Computed values

Crystal & Space group & Theory & Result \\
\hline
Ca4Pd3Ag & Pmm2 & r²SCAN & imaginary dielectric function ε$_{2}$ (interband only) at 3 eV 6.3; imaginary dielectric function ε$_{2}$ (interband only) at 5 eV 3.8 \\
La$_{2}$BeGa$_{2}$O$_{7}$ & P$\bar{4}$2$_{1}$m & r²SCAN & mean atomic volume 13.2 Å3/atom \\